{"compound": "RuCu", "space_group": "Pm-3m", "method": "r²SCAN", "electronic DOS in a window of about ±0.2 eV centered on the Fermi energy [states/eV per atom]": 1.277, "⟨vF⟩ [10⁵ m/s]": 3.744}
{"compound": "SrScAgTe3", "space_group": "C2/m", "method": "GGA-PBEsol", "isotropic shear modulus μ (Hill approximation) [GPa]": 21.88, "polycrystalline Young's modulus (Hill) [GPa]": 56.65, "total energy with respect to the P21/m structure [meV atom⁻¹]": 57.09, "ν_VRH": 0.295, "longitudinal sound velocity vl (polycrystalline) [km s⁻¹]": 3.541}
{"compound": "Co2PtPd", "space_group": "P4/mmm", "system": "under uniaxial strain of +0.5% in the [001] direction", "method": "SevenNet-l3i5 (machine-learned potential)", "uniaxial tensile stress (negative in compression) [GPa]": 0.891}
{"compound": "V3MoC4", "space_group": "I4/mmm", "method": "PET-MAD-S 1.6 (machine-learned potential)", "isotropic shear modulus μ (Hill approximation) [GPa]": 162.2, "polycrystalline Young's modulus (Hill) [GPa]": 399.1, "elastic constant C11 [GPa]": 552.1, "elastic constant C12 [GPa]": 93.14, "elastic constant C13 [GPa]": 94.52, "elastic constant C33 [GPa]": 546.9}
{"compound": "Mn2CoGa", "space_group": "P4/mmm", "method": "MS-B86bl", "electronic DOS in a window of about ±0.2 eV centered on the Fermi energy [states/eV per atom]": 0.337, "⟨vF⟩ [10⁵ m/s]": 3.431, "spin polarisation in the vicinity of the Fermi level [%]": -15.59, "maximum atom-resolved spin moment [μ_B]": 3.259}
{"compound": "Nb5CrMn6", "space_group": "Immm", "method": "r²SCAN", "crystallographic density Dx [g/cc]": 8.569, "mean nearest-neighbour (NN) spacing [angstrom]": 2.567, "unit-cell parameter a [angstrom]": 4.252, "b-axis length [angstrom]": 6.031, "lattice parameter c [angstrom]": 12.79, "avg. NN distance at the Nb site (8 neighbors) [angstrom]": 2.615}
{"compound": "Au2CdSnS4", "space_group": "Pmn21", "system": "cell parameters taken from Au2CdGeS4", "method": "r²SCAN", "remark": "doubtful", "hole eff. mass (directional harmonic avg.) [m_0]": 0.803}
{"compound": "CaCu2S2", "space_group": "P-3m1", "method": "r²SCAN", "hole eff. mass (directional harmonic avg.) [m_0]": 0.480}
{"compound": "BaTaCoO6", "space_group": "P312", "system": "moments aligned ↑↑↓", "method": "optB86b-vdW", "theoretical E_gap [eV]": 0.00}
{"compound": "MoSe2", "space_group": "P-6m2", "system": "at 1 GPa", "method": "r2SCAN+D3(BJ)", "average volume per atom [Å³ per atom]": 20.6}
{"compound": "NbMoWReSe8", "space_group": "Pmm2", "system": "(010) plane strained biaxially by +1.5%", "method": "r2SCAN+D3(BJ)", "unit-cell parameter a [angstrom]": 3.412, "b-axis length [angstrom]": 12.62, "lattice parameter c [angstrom]": 5.871, "crystallographic density Dx [g/cc]": 7.821, "mean nearest-neighbour (NN) spacing [angstrom]": 2.533, "shortest center-to-vertex distance in the Se coordination polyhedron [angstrom]": 2.512}
{"compound": "Sn2ZrS4Te2", "space_group": "P-3m1", "system": "under uniaxial strain of -2.25% in the [11-20] direction", "method": "HSE12s", "electronic DOS in a window of about ±0.2 eV centered on the Fermi energy [states/eV per atom]": 0.201}
{"compound": "VCu3", "space_group": "P63/mmc", "method": "GGA-PBEsol", "remark": "not the ground state", "average volume per atom [Å³ per atom]": 12.0}
{"compound": "anticotunnite Mg2Ge", "system": "+1.6% (001) biaxial strain, out-of-plane dimension fixed", "method": "TASK", "electronic DOS in a window of about ±0.4 eV centered on the Fermi energy [states/eV per atom]": 0.067}
{"compound": "La5AgS8", "space_group": "I-4", "system": "(100) plane strained biaxially by +1.6%", "method": "r2SCAN+rVV10", "theoretical Eg^dir [eV]": 2.229}
{"compound": "BaCoZnAl", "space_group": "R3m", "system": "+4.5% (11-20) biaxial strain, out-of-plane dimension fixed", "method": "r²SCAN", "mean nearest-neighbour (NN) spacing [angstrom]": 2.694, "shortest center-to-vertex distance in the Al coordination polyhedron [angstrom]": 2.503, "maximum distance from Al to its first-shell neighbors [angstrom]": 2.612}